First-principles data

According to optB88-vdW//r2SCAN+rVV10, the reaction O-H* + Ru(PhEt)(Et-chd) → O-Ru(PhEt)(Et-chd·H)* (Ru(PhEt)(Et-chd) = (1-ethyl-1,4-cyclohexadiene)(ethylbenzene)ruthenium) on native copper oxide modeled as Cu2O(100) with 5.6 bridging OH nm⁻² (slab cell with a surface area of 1.43 nm²) (remark: r2SCAN+rVV10 missed its lab check on barriers; a lower path may exist; crowded by its periodic images) has a transition-state energy relative to the adsorbed state of 1.58 eV.